Compound & Symmetry & Functional & Calculated band gap E$_{g}$ [eV] \\
\hline
C$_{15}$H$_{15}$F$_{3}$N$_{2}$O$_{2}$S & P$\bar{1}$, no. 2 & HSE06 & 3.76 \\